Calculated properties

- amorphous SiO2 with one OH group to six Si (modelled as Si36O75H6), one NH3 molecule, at one cell's bottleneck, in a ring of 11 Si and 11 O atoms, centred 2.21 Å from the nearest atom of the undisturbed glass, closest contact H to O 2.02 Å, at the transition state: r2SCAN+rVV10 (remark: the glass is a bond-switching model; a lower path may be missing) highest harmonic normal-mode frequency of the gas species with the glass network fixed 3600 1/cm, guest harm. vib. freq. (2nd highest, glass fixed) 3570 1/cm, 3rd highest harmonic frequency of the guest (host atoms fixed) 3480 1/cm, 4th highest harmonic vibrational wavenumber of the guest in the rigid glass 1690 1/cm, 5th highest harmonic vibrational wavenumber of the guest in the rigid glass 1650 1/cm, 6th highest harmonic vibrational wavenumber of the guest in the rigid glass 1170 1/cm